Relaxed structures from a DFT study of interstitial H near the interface of amorphous ZrO2 on amorphous Al2O3

They can include metastable forms and reference structures, such as a clean host or a free molecule. Learned potentials proposed many of the starting structures, and made any amorphous part.

A periodic cell (Al52HO158Zr40, charge -1), relaxed in r2SCAN:
251
Lattice="11 0 0 0 11 0 0 0 23.5601" pbc="T T T"
Al 3.273 7.135 0.073
O 0.729 4.503 0.163
Zr 0.033 6.548 0.17
Zr 4.639 2.241 0.41
Zr 1.109 9.458 0.364
O 9.622 3.084 0.52
O 3.722 5.411 0.539
O 7.072 7.245 0.494
O 2.315 0.141 0.558
Zr 8.142 1.782 0.824
Zr 4.481 9.974 1.035
O 10.089 8.263 1.052
Zr 8.035 8.914 1.064
O 1.692 7.542 1.231
O 8.622 10.908 1.317
O 4.387 7.781 1.387
O 7.447 4.984 1.585
O 0.883 1.958 1.651
O 6.312 9.827 1.759
Zr 5.362 5.796 1.864
O 4.338 1.069 1.986
O 5.012 3.66 1.958
O 10.262 5.846 2.117
Zr 0.043 3.809 2.214
O 0.778 9.779 2.37
O 6.959 1.601 2.561
O 3.348 9.879 2.713
Zr 2.087 0.596 2.755
Zr 10.629 8.045 3.071
O 8.471 8.93 3.113
Zr 2.958 7.942 3.24
O 3.936 6.162 3.338
O 1.548 4.221 3.354
Zr 8.295 5.323 3.406
O 6.638 6.688 3.366
O 9.488 3.571 3.534
Zr 7.38 10.757 3.485
Zr 5.185 2.389 3.563
O 1.244 7.081 3.869
O 9.094 0.703 4.05
O 3.248 1.687 4.094
O 6.968 3.912 4.181
O 0.952 0.689 4.411
O 9.374 6.94 4.38
O 5.988 9.517 4.439
O 4.534 3.976 4.613
Zr 2.777 5.051 4.701
Zr 8.315 2.441 4.942
Zr 7.424 7.935 4.87
O 10.841 8.935 4.981
O 6.502 1.349 5.069
O 3.38 8.377 5.162
Zr 10.349 10.833 5.506
O 8.375 9.747 5.609
O 7.542 5.975 5.691
H 0.538 2.666 5.787
Zr 2.225 1.532 5.916
Zr 5.879 4.742 5.984
O 2.492 3.592 6.095
Zr 10.865 7.145 6.093
Zr 4.723 9.475 6.14
O 1.581 5.966 6.154
O 4.108 0.432 6.285
O 9.683 1.713 6.294
O 10.209 5.147 6.277
O 4.185 5.938 6.43
O 7.69 3.473 6.648
O 6.48 8.304 6.652
O 1.208 10.939 6.78
Zr 0.792 4.083 7.141
O 4.951 3.28 7.196
Zr 5.691 1.4 7.501
Zr 8.524 5.191 7.535
O 1.083 8.107 7.454
O 9.375 7.294 7.647
Zr 7.773 9.688 7.588
O 9.874 10.375 7.588
Zr 2.865 6.91 7.663
O 7.692 0.766 7.838
O 5.76 10.316 7.924
O 1.448 2.291 8.024
O 6.464 5.327 7.992
O 3.71 8.759 7.975
Zr 9.508 1.57 8.313
O 9.981 3.682 8.404
Zr 0.731 9.89 8.43
O 1.538 5.503 8.562
O 4.003 1.029 8.903
Zr 5.122 4.259 9.029
O 6.165 2.451 9.254
O 4.095 6.091 9.434
O 8.359 9.241 9.497
Zr 4.294 10.054 9.547
O 10.905 0.653 9.579
O 8.626 5.57 9.575
Zr 2.247 1.811 9.8
O 3.228 3.659 9.761
O 2.183 10.457 9.825
Zr 9.479 7.448 9.914
O 0.062 8.711 10.054
O 8.901 2.185 10.182
O 5.767 8.512 10.178
O 2.301 7.433 10.347
Zr 2.12 5.344 10.472
Zr 9.611 4.053 10.619
O 0.831 3.708 10.655
O 5.836 10.975 10.682
Zr 5.631 1.916 11.13
O 5.598 4.079 11.087
O 10.669 6.07 11.108
Zr 4.46 7.291 11.107
Zr 7.274 9.618 11.192
Zr 10.168 0.848 11.504
O 3.717 1.632 11.483
O 3.676 9.159 11.483
O 8.47 7.856 11.615
Zr 1.559 8.976 11.572
O 1.288 1.439 11.772
O 8.203 0.336 11.97
O 8.256 4.481 12.16
O 3.256 5.912 12.218
O 6.179 6.587 12.226
O 10.182 2.74 12.305
Al 6.533 4.858 12.291
O 10.931 10.101 12.331
Al 0.888 3.181 12.383
Al 2.74 1.227 12.924
Al 10.79 6.293 12.878
O 6.473 2.123 12.969
O 1.144 7.473 13.047
Al 7.567 7.363 13.129
O 0.694 4.794 13.23
O 6.964 9.109 13.179
O 2.109 10.477 13.414
Al 8.104 1.347 13.544
O 2.224 2.901 13.561
O 9.123 6.333 13.708
O 4.246 0.643 13.842
Al 2.743 6.598 13.806
O 9.806 0.743 13.889
O 6.632 4.643 14.056
Al 8.419 4.564 14.135
O 3.564 8.19 14.145
Al 0.319 10.675 14.075
Al 5.618 1.534 14.425
Al 3.577 10.013 14.43
O 8.643 2.833 14.481
O 7.024 0.469 14.745
O 4.389 5.872 14.678
Al 1.532 4.085 14.848
Al 6.857 9.696 14.85
O 6.78 7.327 14.919
O 0.853 1.197 15.089
Al 10.222 2.126 15.1
Al 4.915 7.537 15.191
Al 5.412 4.627 15.31
O 1.958 5.827 15.26
O 10.818 9.64 15.415
O 10.836 3.83 15.5
O 5.185 9.496 15.453
O 5.219 2.835 15.566
O 8.233 9.178 15.834
O 8.433 5.213 15.974
O 3.045 10.774 15.957
Al 8.207 7.306 16.087
Al 2.187 1.323 16.23
O 2.391 3.183 16.177
O 9.982 7.079 16.399
O 9.643 1.221 16.514
Al 9.328 10.419 16.545
Al 10.244 5.185 16.613
Al 0.056 8.453 16.698
O 4.318 7.369 16.86
Al 2.263 6.245 16.996
O 5.854 4.889 17.067
Al 4.348 10.294 17.166
Al 5.496 2.416 17.329
O 1.627 7.914 17.34
O 5.27 0.746 17.409
O 7.242 2.844 17.54
Al 7.642 4.651 17.503
O 0.717 5.496 17.543
O 7.357 7.161 17.674
Al 8.507 1.652 17.754
O 10.342 9.691 17.829
O 8.017 10.973 17.808
O 2.463 1.533 17.94
Al 2.521 3.376 17.967
Al 5.615 7.628 18.003
O 9.578 4.36 18.108
O 3.188 5.17 18.079
O 5.549 9.354 18.202
O 2.979 10.063 18.391
O 4.394 3.156 18.589
Al 4.898 4.978 18.638
Al 2.135 8.65 18.873
Al 6.91 10.215 18.906
O 1.147 3.536 19.138
Al 0.137 5.044 19.221
O 7.609 5.111 19.242
O 9.134 2.048 19.323
Al 2.671 0.494 19.447
O 5.31 6.583 19.36
Al 8.01 6.942 19.45
Al 10.681 10.366 19.438
O 0.844 0.622 19.749
O 9.743 6.833 19.654
O 7.676 8.824 19.699
Al 8.806 3.831 19.773
O 0.682 8.975 19.841
O 1.128 6.232 20.154
O 3.053 7.909 20.15
O 6.688 0.415 20.261
Al 0.977 2.298 20.391
O 5.332 4.428 20.445
O 2.732 1.99 20.47
Al 3.964 3.201 20.572
Al 0.009 7.539 20.604
O 9.435 10.776 20.584
Al 8.25 1.272 20.709
O 10.241 4.234 20.746
O 3.738 10.626 20.751
O 7.806 3.035 21.026
Al 2.694 6.301 20.992
Al 5.707 6.072 21.177
O 7.265 6.934 21.171
O 2.972 4.516 21.328
Al 5.266 0.274 21.436
Al 7.243 8.671 21.407
Al 3.956 8.868 21.375
O 5.055 2.212 21.582
O 5.657 9.351 21.676
Al 6.365 3.453 21.842
O 4.314 6.944 21.929
O 0.436 2.412 22.097
O 0.053 8.058 22.302
Al 9.49 10.632 22.35
O 8.439 1.025 22.473
Al 10.333 3.845 22.57
O 6.361 5.061 22.595
O 1.937 6.338 22.634
O 8.389 9.272 22.588
O 9.401 5.494 22.947
O 3.097 8.923 23.018
Al 2.48 4.542 23.1
O 0.048 10.959 23.063
O 5.1 0.337 23.214
O 2.76 2.77 23.416
Al 1.264 1.53 23.483
O 6.583 2.691 23.489
Al 7.731 5.703 23.516

A periodic cell (Al52HO158Zr40, charge -1), relaxed in r2SCAN:
251
Lattice="11 0 0 0 11 0 0 0 23.5601" pbc="T T T"
O 0.729 4.489 0.046
Al 7.768 5.609 0.062
Al 3.341 7.093 0.078
Zr 0.067 6.543 0.163
O 9.617 3.083 0.429
Zr 1.13 9.435 0.367
O 2.334 0.13 0.53
Zr 4.62 2.244 0.452
O 3.769 5.364 0.529
O 7.128 7.175 0.55
Zr 8.136 1.813 0.872
O 10.147 8.318 1.042
Zr 4.503 9.93 1.006
Zr 8.066 8.833 1.087
O 1.727 7.545 1.249
O 4.421 7.719 1.417
O 8.572 10.937 1.44
O 0.875 1.906 1.629
O 7.441 4.864 1.659
O 6.324 9.758 1.73
Zr 5.413 5.725 1.945
O 4.288 1.056 2.011
O 4.948 3.626 2.026
Zr 10.937 3.838 2.075
O 10.332 5.909 2.102
O 0.807 9.817 2.385
O 6.925 1.623 2.627
Zr 2.105 0.553 2.665
O 3.357 9.826 2.655
O 1.578 4.239 3.055
Zr 10.629 7.983 3.064
O 8.508 8.918 3.142
Zr 2.996 7.886 3.218
O 9.505 3.284 3.396
O 3.926 6.09 3.396
O 6.619 6.688 3.404
Zr 7.4 10.776 3.387
Zr 8.359 5.221 3.568
Zr 5.111 2.377 3.652
O 1.293 7.003 3.879
O 3.209 1.465 4.159
H 0.235 1.753 4.178
O 6.706 3.906 4.219
O 8.98 0.655 4.277
O 0.745 0.954 4.38
O 9.42 6.941 4.459
O 6.082 9.6 4.485
Zr 2.538 5.004 4.564
O 4.221 3.842 4.767
Zr 7.424 7.904 4.859
O 10.959 8.964 4.945
Zr 8.275 2.587 4.982
O 3.442 8.435 5.123
O 6.346 1.485 5.227
O 1.662 3.393 5.628
Zr 10.284 10.757 5.574
O 7.49 5.939 5.71
O 8.534 9.511 5.75
Zr 2.334 1.462 6.048
Zr 5.725 4.752 5.97
Zr 10.833 7.171 6.125
Zr 4.757 9.477 6.149
O 1.536 5.94 6.189
O 10.014 1.963 6.304
O 10.153 5.181 6.328
O 4.102 0.453 6.397
O 4.111 5.953 6.461
O 6.447 8.303 6.664
O 1.256 10.884 6.663
O 7.61 3.424 6.775
O 4.791 3.287 7.231
Zr 0.699 4.143 7.235
Zr 5.788 1.472 7.398
Zr 8.425 5.196 7.532
O 1.085 8.136 7.467
O 7.783 0.762 7.646
Zr 7.777 9.649 7.619
O 9.929 10.455 7.636
Zr 2.851 6.925 7.685
O 9.356 7.33 7.695
O 1.654 2.352 7.936
O 5.81 10.385 7.943
O 6.372 5.349 7.968
O 3.731 8.78 7.975
Zr 9.522 1.612 8.245
O 9.988 3.727 8.446
Zr 0.782 9.914 8.451
O 1.521 5.478 8.572
O 4.062 1.081 9.012
Zr 5.085 4.261 9.038
O 6.228 2.488 9.21
O 4.074 6.104 9.437
O 0.038 0.795 9.518
O 8.397 9.282 9.522
Zr 4.339 10.084 9.541
O 8.585 5.584 9.578
Zr 2.267 1.818 9.835
O 3.209 3.692 9.832
O 2.22 10.475 9.819
Zr 9.485 7.45 9.909
O 0.068 8.768 10.028
O 8.929 2.171 10.15
O 5.797 8.519 10.162
O 2.274 7.442 10.324
Zr 2.1 5.366 10.517
Zr 9.592 4.054 10.621
O 0.813 3.716 10.655
O 5.852 10.968 10.74
Zr 5.604 1.921 11.061
O 5.591 4.085 11.081
O 10.677 6.089 11.093
Zr 4.485 7.3 11.089
Zr 7.303 9.626 11.216
Zr 10.203 0.861 11.457
O 3.698 1.653 11.511
O 3.69 9.152 11.468
O 8.477 7.851 11.614
Zr 1.574 8.977 11.579
O 1.286 1.447 11.795
O 8.253 0.329 11.953
O 8.253 4.485 12.158
O 3.264 5.939 12.217
O 6.183 6.59 12.222
O 10.17 2.737 12.289
Al 6.528 4.854 12.287
O 10.949 10.112 12.31
Al 0.875 3.19 12.386
O 6.479 2.111 12.907
Al 10.788 6.306 12.873
Al 2.736 1.24 12.952
O 1.149 7.482 13.039
Al 7.573 7.359 13.134
O 0.693 4.808 13.211
O 6.984 9.108 13.191
O 2.119 10.474 13.413
Al 8.124 1.356 13.51
O 2.217 2.921 13.563
O 9.128 6.333 13.7
Al 2.765 6.606 13.816
O 4.243 0.658 13.858
O 9.824 0.75 13.88
O 6.631 4.639 14.049
Al 8.419 4.567 14.137
Al 0.324 10.679 14.068
O 3.576 8.2 14.151
Al 5.634 1.555 14.385
Al 3.588 10.021 14.438
O 8.649 2.835 14.467
O 7.037 0.488 14.717
O 4.396 5.881 14.679
Al 1.54 4.088 14.853
O 6.793 7.317 14.919
Al 6.872 9.722 14.851
O 0.871 1.198 15.083
Al 10.229 2.125 15.097
Al 4.933 7.547 15.195
Al 5.42 4.633 15.313
O 1.963 5.83 15.256
O 5.204 9.505 15.45
O 10.828 9.643 15.412
O 10.841 3.834 15.485
O 5.235 2.837 15.554
O 8.241 9.187 15.833
O 8.439 5.215 15.965
O 3.054 10.765 15.966
Al 8.215 7.315 16.091
Al 2.199 1.319 16.234
O 2.398 3.182 16.178
O 9.991 7.083 16.392
O 9.655 1.226 16.515
Al 10.247 5.184 16.608
Al 9.339 10.424 16.551
Al 0.067 8.456 16.7
O 4.339 7.383 16.861
Al 2.264 6.24 16.998
O 5.869 4.895 17.064
Al 4.368 10.289 17.169
Al 5.509 2.411 17.32
O 1.639 7.911 17.341
O 5.285 0.742 17.417
O 7.253 2.842 17.534
Al 7.657 4.648 17.501
O 0.719 5.493 17.539
O 7.374 7.169 17.68
Al 8.521 1.657 17.762
O 10.354 9.694 17.831
O 8.03 10.979 17.808
O 2.491 1.529 17.939
Al 2.543 3.372 17.97
Al 5.631 7.628 18.012
O 9.575 4.347 18.089
O 3.202 5.169 18.069
O 5.574 9.354 18.21
O 3.005 10.051 18.394
O 4.415 3.159 18.584
Al 4.915 4.976 18.641
Al 2.156 8.643 18.878
Al 6.929 10.225 18.916
O 1.157 3.529 19.129
Al 0.15 5.044 19.22
O 7.621 5.11 19.24
O 9.135 2.047 19.336
Al 2.706 0.482 19.446
O 5.32 6.576 19.361
Al 10.696 10.36 19.445
Al 8.034 6.949 19.451
O 9.77 6.833 19.638
O 0.875 0.604 19.733
O 7.716 8.845 19.707
Al 8.806 3.829 19.772
O 0.699 8.968 19.837
O 1.154 6.226 20.156
O 3.075 7.908 20.16
O 6.712 0.417 20.279
Al 1.008 2.277 20.369
O 2.761 1.983 20.458
O 5.362 4.419 20.454
Al 3.993 3.196 20.579
Al 0.033 7.531 20.602
O 9.462 10.786 20.606
Al 8.271 1.272 20.745
O 10.244 4.265 20.715
O 3.77 10.618 20.757
Al 2.724 6.298 20.998
O 7.846 3.035 21.066
O 7.282 6.949 21.15
Al 5.753 6.057 21.191
O 2.993 4.512 21.316
Al 7.271 8.677 21.412
Al 3.991 8.857 21.381
Al 5.287 0.28 21.46
O 5.08 2.206 21.588
O 5.686 9.354 21.705
Al 6.388 3.441 21.869
O 4.357 6.934 21.929
O 0.425 2.382 22.05
O 0.087 8.06 22.296
Al 9.501 10.623 22.367
O 8.428 0.997 22.522
Al 10.345 3.853 22.503
O 6.425 5.051 22.6
O 1.986 6.347 22.646
O 8.405 9.262 22.621
O 9.416 5.497 22.966
O 3.147 8.9 23.032
Al 2.504 4.529 23.092
O 0.054 10.946 23.081
O 5.108 0.347 23.238
O 2.755 2.748 23.394
Al 1.25 1.517 23.458
O 6.57 2.682 23.527

A periodic cell (Al52HO158Zr40, net moment 1 μB), relaxed in r2SCAN:
251
Lattice="11 0 0 0 11 0 0 0 23.5601" pbc="T T T"
Al 7.73 5.632 0.006
O 0.701 4.486 0.092
Al 3.307 7.101 0.068
Zr 0.025 6.531 0.153
Zr 4.6 2.227 0.436
O 9.597 3.081 0.43
Zr 1.102 9.435 0.357
O 2.303 0.122 0.549
O 3.735 5.377 0.536
O 7.092 7.189 0.531
Zr 8.113 1.826 0.85
O 10.084 8.263 1.036
Zr 4.455 9.959 1.023
Zr 8.033 8.844 1.054
O 1.647 7.531 1.282
O 4.369 7.738 1.419
O 8.539 10.938 1.427
O 0.828 1.903 1.624
O 7.397 4.886 1.606
O 6.292 9.744 1.732
Zr 5.361 5.742 1.904
O 4.349 1.034 1.999
O 4.945 3.64 2.011
Zr 10.95 3.763 2.088
O 10.249 5.859 2.11
O 0.737 9.783 2.364
Zr 2.03 0.557 2.743
O 6.956 1.643 2.654
O 3.307 9.844 2.687
Zr 10.642 7.992 3.038
O 1.548 4.26 3.087
O 8.512 8.908 3.12
Zr 2.973 7.896 3.228
O 9.401 3.386 3.336
Zr 7.395 10.762 3.335
O 3.919 6.108 3.384
O 6.644 6.688 3.378
Zr 8.269 5.292 3.471
Zr 5.12 2.397 3.626
O 1.273 6.986 3.925
O 3.232 1.577 4.095
O 6.808 3.934 4.217
O 8.944 0.616 4.329
O 0.92 0.719 4.447
O 9.422 6.915 4.426
O 6.127 9.633 4.511
Zr 2.558 5.007 4.583
O 4.296 3.906 4.738
Zr 7.46 7.929 4.899
O 0.002 8.953 4.928
Zr 8.27 2.518 4.988
O 3.454 8.418 5.12
O 6.334 1.562 5.251
H 9.855 4.607 5.366
Zr 10.388 10.799 5.55
O 1.731 3.415 5.666
O 7.495 5.978 5.741
O 8.635 9.406 5.797
Zr 2.287 1.424 5.939
Zr 5.756 4.76 5.99
Zr 10.931 7.217 6.067
O 10.191 5.056 6.178
O 1.556 5.932 6.227
Zr 4.753 9.479 6.156
O 4.085 0.441 6.318
O 10.016 1.984 6.27
O 4.142 5.965 6.492
O 7.664 3.46 6.743
O 6.467 8.335 6.68
O 1.261 10.893 6.785
O 4.796 3.315 7.239
Zr 0.803 4.107 7.33
Zr 5.729 1.476 7.406
O 1.11 8.155 7.457
O 7.769 0.828 7.609
Zr 8.41 5.224 7.592
Zr 7.777 9.735 7.598
O 9.914 10.511 7.637
Zr 2.878 6.935 7.721
O 9.53 7.109 7.697
O 1.621 2.35 7.941
O 5.795 10.412 7.926
O 6.402 5.337 7.999
O 3.753 8.784 7.983
Zr 9.533 1.642 8.224
O 10.011 3.796 8.426
Zr 0.751 9.924 8.491
O 1.563 5.49 8.606
O 4.01 1.055 8.945
Zr 5.077 4.257 9.068
O 6.192 2.471 9.218
O 0.031 0.806 9.529
O 4.098 6.106 9.466
O 8.377 9.208 9.455
O 8.537 5.574 9.633
Zr 4.329 10.086 9.552
Zr 2.267 1.797 9.835
O 3.208 3.682 9.842
Zr 9.504 7.418 9.921
O 2.206 10.462 9.851
O 8.93 2.198 10.12
O 0.06 8.744 10.058
O 5.796 8.524 10.171
O 2.29 7.442 10.34
Zr 9.592 4.057 10.647
Zr 2.11 5.366 10.567
O 0.813 3.715 10.652
O 5.88 10.976 10.684
Zr 5.635 1.913 11.097
O 5.599 4.07 11.099
O 10.681 6.074 11.102
Zr 4.496 7.31 11.116
Zr 7.312 9.612 11.192
Zr 10.203 0.861 11.465
O 3.72 1.61 11.487
O 3.7 9.164 11.479
O 8.5 7.862 11.617
Zr 1.582 8.981 11.6
O 1.3 1.446 11.791
O 8.248 0.337 11.932
O 8.258 4.472 12.18
O 3.278 5.931 12.232
O 6.199 6.588 12.22
O 10.177 2.733 12.29
Al 6.534 4.854 12.301
O 10.954 10.121 12.309
Al 0.887 3.18 12.383
Al 2.751 1.232 12.945
O 6.487 2.107 12.934
Al 10.791 6.301 12.887
O 1.151 7.474 13.043
Al 7.585 7.364 13.133
O 0.713 4.804 13.199
O 6.982 9.114 13.168
O 2.122 10.471 13.412
Al 8.124 1.344 13.521
O 2.234 2.916 13.556
O 9.131 6.33 13.702
Al 2.768 6.6 13.829
O 4.253 0.65 13.851
O 9.821 0.746 13.875
O 6.627 4.637 14.06
O 3.577 8.195 14.141
Al 0.326 10.682 14.072
Al 8.415 4.56 14.153
Al 5.637 1.541 14.409
Al 3.593 10.016 14.437
O 8.646 2.827 14.474
O 7.04 0.471 14.723
O 4.394 5.878 14.68
Al 6.868 9.701 14.844
Al 1.542 4.083 14.851
O 6.793 7.332 14.91
O 0.867 1.202 15.077
Al 10.226 2.125 15.099
Al 4.929 7.545 15.195
Al 5.409 4.624 15.317
O 1.959 5.826 15.259
O 5.198 9.498 15.445
O 10.826 9.642 15.408
O 10.837 3.839 15.475
O 5.226 2.829 15.562
O 8.239 9.182 15.831
O 8.43 5.213 15.968
O 3.052 10.768 15.961
Al 8.209 7.315 16.093
Al 2.192 1.318 16.233
O 2.393 3.179 16.177
O 9.983 7.079 16.39
O 9.653 1.225 16.516
Al 9.33 10.423 16.549
Al 10.24 5.185 16.607
Al 0.058 8.454 16.695
O 4.324 7.376 16.858
Al 2.257 6.24 17.001
O 5.853 4.891 17.067
Al 4.352 10.29 17.174
Al 5.498 2.408 17.329
O 1.626 7.909 17.342
O 5.279 0.738 17.422
O 7.242 2.843 17.535
Al 7.642 4.65 17.502
O 0.711 5.491 17.539
O 7.357 7.162 17.676
Al 8.511 1.657 17.756
O 10.342 9.687 17.826
O 8.021 10.978 17.806
O 2.471 1.527 17.939
Al 2.526 3.371 17.968
Al 5.614 7.625 18.009
O 9.565 4.353 18.094
O 3.186 5.167 18.077
O 5.553 9.351 18.207
O 2.984 10.052 18.393
O 4.395 3.153 18.586
Al 4.898 4.973 18.639
Al 2.135 8.644 18.878
Al 6.909 10.226 18.903
O 1.143 3.528 19.129
Al 0.132 5.038 19.215
O 7.601 5.108 19.243
O 9.115 2.05 19.335
Al 2.676 0.482 19.445
O 5.303 6.578 19.363
Al 10.675 10.359 19.436
Al 8.01 6.945 19.45
O 9.742 6.832 19.643
O 0.847 0.607 19.734
O 7.686 8.838 19.698
Al 8.788 3.829 19.771
O 0.678 8.97 19.842
O 1.123 6.22 20.164
O 3.046 7.9 20.162
O 6.686 0.414 20.273
Al 0.981 2.279 20.369
O 5.33 4.42 20.449
O 2.734 1.98 20.464
Al 3.963 3.194 20.574
Al 0.007 7.532 20.597
O 9.434 10.785 20.591
Al 8.242 1.274 20.734
O 10.23 4.249 20.718
O 3.732 10.614 20.761
Al 2.691 6.291 21
O 7.819 3.038 21.065
Al 5.717 6.064 21.179
O 7.258 6.945 21.161
O 2.966 4.507 21.333
Al 5.258 0.272 21.444
Al 7.239 8.678 21.399
Al 3.957 8.858 21.38
O 5.049 2.204 21.589
O 5.654 9.348 21.692
Al 6.353 3.444 21.853
O 4.321 6.934 21.937
O 0.414 2.384 22.061
O 0.058 8.052 22.3
Al 9.48 10.627 22.345
O 8.411 1.002 22.513
Al 10.323 3.842 22.502
O 6.371 5.052 22.593
O 8.378 9.27 22.606
O 1.947 6.34 22.655
O 9.388 5.491 22.944
O 3.102 8.897 23.038
Al 2.474 4.524 23.101
O 0.027 10.941 23.077
O 5.077 0.333 23.222
O 2.727 2.748 23.419
Al 1.239 1.502 23.457
O 6.546 2.684 23.52
